Sr3ScP3 in Pnma was studied in r2SCAN+rVV10, where its shear modulus equals 26.3 GPa, its Young's modulus equals 66.5 GPa, its Poisson ratio equals 0.26, its density equals 3.44 g/cm³, its hydrostatic bulk modulus equals 45.8 GPa and its universal anisotropy index equals 0.24. Within HSE06, SrPdSnGe2 in I4mm is found to have a calculated band gap of 0.0 eV.